Eu₂AsI [R-3m, rhombohedral] by DFT-r2SCAN => enthalpy of formation -1.67 eV atom⁻¹